Calculated properties

ordered Sb2S1.5Te1.5 (P1), substitutional Hf on the Sb site (HfSb) (site 2 of 4), substituted fraction x = 1/12 by DFT (PBEsol) -> substitution energy -2.53 eV
ordered Sn0.25Si0.75 (P3m1), substitutional Al on the Sn site (AlSn), substituted fraction x = 1/9 by SevenNet-0 (machine-learned potential) -> substitution energy -0.28 eV
Mg4SSeTe2 (Amm2), substitutional Br on the S site (BrS), substituted fraction x = 1/4 by DFT (PBEsol) -> substitution energy 1.40 eV
Ga3Al2As4Sb (Cm), substitutional Si on the As site (SiAs) (site 2 of 4), substituted fraction x = 1/12 by DFT (PBEsol) -> substitution energy 1.16 eV